First-principles data

## grain boundary diffusion of Mg along the Σ5 (210)[001] symmetric tilt grain boundary in fcc Ir
r²SCAN results
remark: this method missed its lab check
energy difference between substitutional Mg and the most stable state of Mg there: 0.00 eV
ΔE(Mg_Ir–V_Ir) vs. the lowest-energy Mg configuration there: 0.77 eV
relative stability of the Mg interstitial/interstitialcy (energy above the lowest-energy Mg state there): 1.79 eV

## Mg diffusion along the coincidence interface of Cu(111) with β-Si3N4(0001), lattices matched 9:1 by surface cells, in-plane rotation 0°, Si3N4 lattice strained to fit by -0.3% and -0.3%
GGA-PBEsol results
remark: the same calculation in r2SCAN missed its lab check; an idealized interface
energy difference between substitutional Mg and the most stable state of Mg there: 0.00 eV
ΔE(Mg_Cu–V_Cu) vs. the lowest-energy Mg configuration there: 0.27 eV

## grain-boundary diffusion of Mg along the Σ11 (113)[1-10] symmetric tilt boundary of fcc Al
RPBE results
remark: the same calculation in r2SCAN missed its lab check
energy difference between substitutional Mg and the most stable state of Mg there: 0.00 eV
ΔE(Mg_Al–V_Al) vs. the lowest-energy Mg configuration there: 0.43 eV